DFT results

[transition-state theory on HSE06-D3(BJ)//r²SCAN+rVV10] Ge(001)-(2×1) with all other surface sites capped by H, reaction H2S(g) → SH* + H* (dissociative adsorption) at the two atoms of one dimer (bare Ge and bare Ge), A = 2.56 nm² per surface cell (remark: r2SCAN+rVV10 missed its lab check on barriers): base-10 logarithm of the rate constant (s⁻¹) at 300 °C, with the adsorbed state as the initial state = 10.3, base-10 logarithm of the rate constant (s⁻¹) at 400 °C, with the adsorbed state as the initial state = 10.5, base-10 logarithm of the rate constant (s⁻¹) at 500 °C, with the adsorbed state as the initial state = 10.7
[PBE0-D3(BJ)//ωB97X-D3(BJ)] gas-phase dissociative electron attachment e⁻ + Zr(NEtMe)3 → Zr(NEtMe)2 + NEtMe⁻ (remark: not checked against measurements; a ground state's spin is unsure): reaction threshold energy from thermochemistry at 0 K = 3.25 eV
[r2SCAN] polar Pca2₁ Hf₀.₅Zr₀.₅O₂ containing Al on 18.8% of cation sites together with compensating O-site vacancies on 4.69% of O sites, unstressed, disorder represented by a single Hf₁₃Zr₁₃Al₆O₆₁ quasirandom cell (remark: not checked against measurements): theoretical VBM–CBM gap (counting any defect levels) = 4.33 eV
[DD-r²SCAN] gallium(III) arsenide (GaAs), gallium-site silicon paired with an arsenic monovacancy (Si_{Ga}–V_{As}), μ_tot(q = +2) = 0 μB, μ_tot(q = +1) = 1 μB, q = +2 in a metastable atomic configuration (remark: one charge is never the lowest (negative U); the pair isn't bound at some charges; such values missed their lab check): Franck–Condon shift dFC in charge state +2, from the geometry of charge state +1 = 0.89 eV, Franck–Condon shift dFC in charge state +1, from the geometry of charge state +2 = 0.35 eV
[r2SCAN] non-crystalline In–Ga–Zn oxide with [In]:[Ga]:[Zn] = 4:1:1, O atom (bonded to 3 In and 1 Zn; 2.89 Å from the defect) at interstitial H (charge -1; as H on metal; nearest metals Zn at 1.7 Å, In at 2.3 Å, In at 2.4 Å, In at 2.5 Å and In at 3.0 Å) (remark: not checked against measurements; a learned potential made the glass; usually not the lowest form at this charge; includes a lasting rearrangement of the glass; without the cell's charged background, about 0.2 eV higher per unit of positive charge; with the core hole its sign may differ): initial-state O 1s core-level binding energy shift relative to the O average in the defect-free film = 0.16 eV, initial-state ΔBE(O 1s) vs. the same atom without the defect = 0.24 eV
[rev-vdW-DF2] adsorbed Ru monomer on ML 1T-SnS₂ (remark: the same calculation in r2SCAN+rVV10 missed its lab check on barriers; assumes that the spin changes freely along the path; functionals disagree on its spin): hopping diffusion barrier E_hop along the lowest-barrier direction = 2.538 eV
[rev-vdW-DF2] Ir(MeCp)(chd) adsorbed on Ir(111) precovered with 7.4 O per nm², 1.61 nm² cell, chd: 1,3-cyclohexadiene (remark: an adsorbed state may be short-lived): shortest adsorbate-to-substrate C–Ir bond distance = 2.16 Å, maximum Ir-C bond length within the adsorbate = 2.33 Å, longest C-C bond length in the adsorbate = 1.54 Å, adsorbate C–H bond length = 1.18 Å
[rev-vdW-DF2] SiH₂OCH(CH₂N(CH₃)₂)(CH₃)* on NiSi(111) (Ni/Si termination): q_Bader(ads) = -0.16 e, ΔΦ_ads at an area of 1.16 nm² per adsorbate = -1.59 eV, highest harmonic wavenumber of the adsorbate = 3066 1/cm
[harmonic transition-state theory on r²SCAN+rVV10//rev-vdW-DF2] reaction Hf(N(CH3)2)2(NH3)* → Hf(N(CH3)2)(NH3)* + N(CH3)2* on Hf/N-terminated HfN(100) (remark: the same calculation in rev-vdW-DF2 missed its lab check on barriers; the program warned about an electronic state; a lower minimum than the products' lies just after the saddle): common logarithm of the rate constant of the back reaction in s⁻¹ per site, at 300 °C and unit coverages = 8.0
[LDA] perovskite SrTiO3 with 1 Sc for Ti and 1 interstitial H in 4 formula units, lowest arrangement found, stress-free, space group P1, pseudocubic axes a ≤ b ≤ c (remark: not checked against measurements; omits the quantum motion that keeps real SrTiO3 non-polar; includes local shifts around the defects): polar displacement parallel to a averaged over titanium sites = 0.001 Å, mean Ti polar displacement along the b axis = 0.037 Å, average Ti polar off-centering along c = 0.086 Å
[HSE06] α-aluminum oxide [#167], aluminum-site gold (Au_{Al}), ground-state configuration in each charge state (remark: the supercell may bias an open shell's anisotropy; not checked against measurements): change in defect formation energy at -1.5% volumetric strain under hydrostatic deformation, charge state -1, Fermi level at the VBM = 331 meV, change in defect formation energy at +1.5% volumetric strain under hydrostatic deformation, charge state -1, Fermi level at the VBM = -323 meV, strain-induced shift in formation energy under -2% in-plane biaxial strain on (001), q = -1, EF = E_VBM = 711 meV, strain-induced shift in formation energy under +2% in-plane biaxial strain on (001), q = -1, EF = E_VBM = -907 meV, formation energy at -1% strain under [100] uniaxial stress relative to the unstrained crystal, charge state -1, energetically most favourable orientation, Fermi level at the valence band maximum = 89 meV, formation energy at +1% strain under [100] uniaxial stress relative to the unstrained crystal, charge state -1, energetically most favourable orientation, Fermi level at the valence band maximum = -196 meV
[r²SCAN+rVV10 on r²SCAN geometries] an extra Ge atom in fluorosilicate glass (SiOF) with 7% F, mean over cells' lowest sites (remark: not checked against measurements; the glass is a bond-switching model): transition level ε(+/2+) measured from the VBM = 2.02 eV, transition level ε(0/+) measured from the VBM = 3.30 eV
[r²SCAN+rVV10] wurtzite Al0.67Sc0.33N with Ca on 6.25% of the cation sites and compensating vacancies on 2.08% of the N sites, stress-free, one quasi-random Al29Sc16Ca3N47 cell: mean BEC of Al perpendicular to c = 2.63 e, mean c-axis Born effective charge of Al = 2.75 e, mean BEC of Sc perpendicular to c = 2.97 e, mean c-axis Born effective charge of Sc = 3.21 e, mean BEC of Ca perpendicular to c = 2.27 e, mean c-axis Born effective charge of Ca = 2.26 e
[HSE06] Ni₂P₂Y [#139], r2SCAN-relaxed structure: a-axis ρ₀λ figure of merit in the constant-mean-free-path approximation = 17.8 ×10⁻¹⁶ Ω m², resistivity–mean free path product for transport along c, constant-λ approximation = 13.4 ×10⁻¹⁶ Ω m², resistivity-mean free path product ρλ in the constant-λ approximation (from the orientationally averaged conductivity) = 16.0 ×10⁻¹⁶ Ω m²
[ωB97M-V/C-PCM//B3LYP-D4] Ge–O bond cleavage in Ge(OH)₃-OSiH₃ (a cluster model of SiGe oxide) by NH₃ in aqueous solution, microsolvated by 3 extra waters, 1 mol/L etchant, associative route (remark: this method missed its lab check): ΔGRC relative to isolated reactants (T = 25 °C) = 28.9 kJ mol⁻¹, G_rel of the 1st TS (forming Ge–N bond, 25 °C, zero at separated reactants) = 31.8 kJ mol⁻¹, G(first intermediate, adduct) − G(separated reactants) at 25 °C = 9.5 kJ mol⁻¹, ΔG(separated reactants → transition state 2) for forming the Ge–O bond at 25 °C = 30.6 kJ mol⁻¹, ΔG(IM2) relative to isolated reactants (adduct, T = 25 °C) = 28.4 kJ mol⁻¹, TS3 Gibbs energy vs. free reactants (2 H transfers, 25 °C) = 63.7 kJ mol⁻¹
[ωB97M-V//ωB97X-D3(BJ)] gas-phase ion-pair dissociation e⁻ + RhS₂ → RhS⁺ + S⁻ + e⁻ (remark: not checked against measurements; unsure, as CCSD(T) disagrees; a ground state's spin is unsure; a species has a lower, rearranged form): reaction threshold energy from thermochemistry at 0 K = 9.02 eV
[r2SCAN] silicon (Si), manganese substitutional (Mn_{Si}), net spin moment: 2 μB for charge +1, 3 μB for charge 0 (remark: may be a broken-symmetry spin state; such energies were too low in their lab check): vertical optical emission energy, conduction band to defect, charge +1 before capture = 0.59 eV, vertical excitation energy from the defect level to the CBM, initial charge state 0 = 0.72 eV, vertical luminescence energy for valence-band hole capture, initial defect charge 0 = 0.06 eV, vertical absorption energy for exciting a valence band electron to the defect at charge +1 = 0.18 eV
[r²SCAN+rVV10] wurtzite-structure GaN with 50% of its cation sites occupied by Sc, (0001) film, -1% biaxial strain, one Ga₂₄Sc₂₄N₄₈ SQS: effective coordination number of gallium = 4.0, mean Ga bond length = 1.961 Å, effective coordination number of scandium = 4.0, mean Sc bond length = 2.079 Å, effective coordination number of nitrogen = 3.9, mean N bond length = 2.011 Å
[r²SCAN+rVV10] hydrogenated amorphous silicon carbonitride (SiCN:H) with 39% H (modelled as Si36N22C28H54), reaction Si-CH3 + H2S → Si-SH + CH4 of one molecule with one Si-CH3 bond, at one 1.85 Å bond picked as typical, with the attacked Si bonded to 1 H, 2 N and 1 C, and the leaving C to 3 H and 1 Si at angles of 110°, 111° and 111° to the bond, with the molecule beside it, before it reacts (remark: the glass is a bond-switching model): QTAIM charge of the attacked Si center = 2.93 e, net Bader charge on the departing C = -0.76 e, Bader charge on the S atom of the molecule = 0.02 e, net Bader charge on the transferring H = 0.00 e
[r2SCAN] Al [Fm-3m], free-standing 2.96 nm thick (110) film, 21 atomic layers, 300 K, current along [1-10], by projection on atomic spheres: ballistic conductance projected onto layer 7 from the top, normalized to the total = 4.8 %, ballistic conductance projected onto layer 8 from the top, normalized to the total = 4.7 %, ballistic conductance projected onto layer 9 from the top, normalized to the total = 4.7 %, ballistic conductance projected onto layer 10 from the top, normalized to the total = 4.7 %, ballistic conductance projected onto layer 11 from the top, normalized to the total = 4.6 %
[ωB97M-V/SMD//B3LYP-D4] second intermediate in the aqueous cleavage of the Si-Si bond of SiH2(OH)-Si(GeH3)3 (a cluster model of SiGe) by F⁻, 3 further explicit waters, etchant at 1 mol/L, associative path; at this point: with the bond broken and a new group on the center: Wiberg bond index of the Si–Si bond to the leaving group = 0.04, partial charge on the central Si from IAO population analysis = 1.43 e, partial charge on the leaving silicon from intrinsic atomic orbital analysis = -0.38 e, Si-F Wiberg bond order (new bond) = 0.60
[optB88-vdW//rev-vdW-DF2] the reaction CH3N(C)CH3* → CH3N(C)CH2* + H* on Ru(0001) (remark: the same calculation in rev-vdW-DF2 missed its lab check): intrinsic activation energy of the surface step, from the adsorbed reactant = 0.95 eV
[r²SCAN ΔSCF] monoclinic zirconium dioxide, oxygen-site carbon paired with oxygen-site carbon (C_{O}–C_{O}), charge -2, on the O site with 4 Zr at 2.15 to 2.27 Å and the O site with 3 Zr at 2.05 to 2.16 Å, atom: C with 1 C at 1.52 Å and 4 Zr at 2.14 to 2.73 Å, part of the defect (remark: such values missed their lab check): initial-state term of ΔEB(C 1s) (reference: interstitial C, defect charge +4) = -8.95 eV
[ωB97M-V//PBE0-D3(BJ)] gas-phase reaction Pt(CH3)2(CO)2 → Pt(CO)2 + C2H6 (remark: not checked against measurements): 298 K enthalpy of reaction = -4.6 kJ mol⁻¹